First-principles data

PBEsol predicts that ordered Mg0.125Cd0.125Zn0.75O [Cm, no. 8] ((001) biaxial strain, ε_∥ = +1%, ε_⊥ = 0) has an electron band mass of 0.14 m₀. r2SCAN gives ordered Zr0.8Ti0.2O2 [R-3m, no. 166] an electron band mass of 3.23 m₀. PBEsol gives ordered Zr0.25Ti0.75O2 [P2, no. 3] (+0.8% strain applied along the [001] axis) (remark: doubtful) an electron band mass of 3.83 m₀. PBE+D3(BJ) predicts that Zn2Sn3O8 [C2/m, no. 12] has an electron band mass of 0.20 m₀.